Task: estimate the MACE-MPA-0 (machine-learned potential) result for LaScTiRuO<sub>6</sub> in R3 (remark: doubtful: the cell and its end members may not have kept one structure).
Answer: mixing enthalpy with respect to R3 LaScTi<sub>2</sub>O<sub>6</sub> and R3 LaScRu<sub>2</sub>O<sub>6</sub> -57.06 meV/atom